BaMgMnS3 (Cmcm), at 300 K | DFT-r2SCAN | third-order anharmonic force in classically sampled thermal configurations as a percent of the harmonic force 20 | percentage share of four-phonon interactions in the scattering of heat-conducting phonons 11 | percentage contribution of tunneling to thermal conductivity 12
RbKAgF₆ (Cm, #8), at T = 300 K | DFT-r2SCAN | third-order anharmonic force in classically sampled thermal configurations as a percent of the harmonic force 23 | percentage share of four-phonon interactions in the scattering of heat-conducting phonons 19 | percentage contribution of tunneling to thermal conductivity 21
CuF₃ (R-3c, #167), at T = 300 K | DFT-r2SCAN | third-order anharmonic force in classically sampled thermal configurations as a percent of the harmonic force 19 | percentage share of four-phonon interactions in the scattering of heat-conducting phonons 6 | percentage contribution of tunneling to thermal conductivity 3
Nb₂Ir₂InSb (I-42d, #122), at T = 300 K | DFT-r2SCAN | third-order anharmonic force in classically sampled thermal configurations as a percent of the harmonic force 13 | percentage share of four-phonon interactions in the scattering of heat-conducting phonons 4 | percentage contribution of tunneling to thermal conductivity 3
FeGa2Se4 (P-42m), at 300 K | DFT-r2SCAN | third-order anharmonic force in classically sampled thermal configurations as a percent of the harmonic force 19 | percentage share of four-phonon interactions in the scattering of heat-conducting phonons 9 | percentage contribution of tunneling to thermal conductivity 1
KY₂CuS₄ (Cmcm, #63), at T = 600 K | DFT-r2SCAN | third-order anharmonic force in classically sampled thermal configurations as a percent of the harmonic force 29 | percentage share of four-phonon interactions in the scattering of heat-conducting phonons 21 | percentage contribution of tunneling to thermal conductivity 15
BaAl₄S₇ (Pmn2₁, #31), at T = 300 K | DFT-r2SCAN | third-order anharmonic force in classically sampled thermal configurations as a percent of the harmonic force 17 | percentage share of four-phonon interactions in the scattering of heat-conducting phonons 14 | percentage contribution of tunneling to thermal conductivity 23
CsGdS₂ (R-3m, #166), at T = 300 K | r2SCAN+rVV10 | third-order anharmonic force in classically sampled thermal configurations as a percent of the harmonic force 20 | percentage share of four-phonon interactions in the scattering of heat-conducting phonons 13 | percentage contribution of tunneling to thermal conductivity 1
BiAlTeO₆ (P312, #149), at T = 300 K | DFT-r2SCAN | third-order anharmonic force in classically sampled thermal configurations as a percent of the harmonic force 13 | percentage share of four-phonon interactions in the scattering of heat-conducting phonons 7 | percentage contribution of tunneling to thermal conductivity 3
CoTeO₃ (Pnma, #62), at T = 300 K | r2SCAN+U | third-order anharmonic force in classically sampled thermal configurations as a percent of the harmonic force 15 | percentage share of four-phonon interactions in the scattering of heat-conducting phonons 7 | percentage contribution of tunneling to thermal conductivity 12
BeZnSi₂As₄ (I-4, #82), at T = 300 K | DFT-r2SCAN | third-order anharmonic force in classically sampled thermal configurations as a percent of the harmonic force 15 | percentage share of four-phonon interactions in the scattering of heat-conducting phonons 8 | percentage contribution of tunneling to thermal conductivity 0.00
Ta4N5 (I4/m), at 300 K | DFT-r2SCAN | third-order anharmonic force in classically sampled thermal configurations as a percent of the harmonic force 13 | percentage share of four-phonon interactions in the scattering of heat-conducting phonons 9 | percentage contribution of tunneling to thermal conductivity 1
La₆UO₁₂ (R-3, #148), at T = 600 K | DFT-r2SCAN | third-order anharmonic force in classically sampled thermal configurations as a percent of the harmonic force 19 | percentage share of four-phonon interactions in the scattering of heat-conducting phonons 10 | percentage contribution of tunneling to thermal conductivity 24
orthorhombic MgGeN₂ (Pna2₁, #33), at T = 300 K | DFT-r2SCAN | third-order anharmonic force in classically sampled thermal configurations as a percent of the harmonic force 14 | percentage share of four-phonon interactions in the scattering of heat-conducting phonons 2 | percentage contribution of tunneling to thermal conductivity 0.00
PbZrO₃ (R-3, #148), at T = 600 K | r2SCAN+rVV10 | third-order anharmonic force in classically sampled thermal configurations as a percent of the harmonic force 23 | percentage share of four-phonon interactions in the scattering of heat-conducting phonons 10 | percentage contribution of tunneling to thermal conductivity 16
Bi₂MnSnO₆ (R3, #146), at T = 300 K | r2SCAN+U | third-order anharmonic force in classically sampled thermal configurations as a percent of the harmonic force 16 | percentage share of four-phonon interactions in the scattering of heat-conducting phonons 12 | percentage contribution of tunneling to thermal conductivity 16
Mg₆MnVO₈ (P4/mmm, #123), at T = 300 K | r2SCAN+U | third-order anharmonic force in classically sampled thermal configurations as a percent of the harmonic force 13 | percentage share of four-phonon interactions in the scattering of heat-conducting phonons 8
CsK2Sb (Fm-3m), at 300 K | r2SCAN+rVV10 | third-order anharmonic force in classically sampled thermal configurations as a percent of the harmonic force 23 | percentage share of four-phonon interactions in the scattering of heat-conducting phonons 20 | percentage contribution of tunneling to thermal conductivity 15
CeH₂CP₂O₆ (C2/m, #12), at T = 300 K | r2SCAN+U | third-order anharmonic force in classically sampled thermal configurations as a percent of the harmonic force 14 | percentage share of four-phonon interactions in the scattering of heat-conducting phonons 10 | percentage contribution of tunneling to thermal conductivity 8
CaNiP₂O₇ (P-1, #2), at T = 600 K | r2SCAN+U | third-order anharmonic force in classically sampled thermal configurations as a percent of the harmonic force 19 | percentage share of four-phonon interactions in the scattering of heat-conducting phonons 17 | percentage contribution of tunneling to thermal conductivity 31
ScSbO4 (P21/c), at 300 K | DFT-r2SCAN | third-order anharmonic force in classically sampled thermal configurations as a percent of the harmonic force 13 | percentage share of four-phonon interactions in the scattering of heat-conducting phonons 3 | percentage contribution of tunneling to thermal conductivity 2
β-FeP₄, at T = 600 K | DFT-r2SCAN | third-order anharmonic force in classically sampled thermal configurations as a percent of the harmonic force 16 | percentage share of four-phonon interactions in the scattering of heat-conducting phonons 6 | percentage contribution of tunneling to thermal conductivity 2
GaGeAsS (P3m1, #156), at T = 300 K | r2SCAN+rVV10 | third-order anharmonic force in classically sampled thermal configurations as a percent of the harmonic force 16 | percentage share of four-phonon interactions in the scattering of heat-conducting phonons 8 | percentage contribution of tunneling to thermal conductivity 0.00
ordered Ba₃As₀.₅P₁.₅ (R3, #146), at T = 600 K | r2SCAN+rVV10 | third-order anharmonic force in classically sampled thermal configurations as a percent of the harmonic force 30 | percentage share of four-phonon interactions in the scattering of heat-conducting phonons 10 | percentage contribution of tunneling to thermal conductivity 27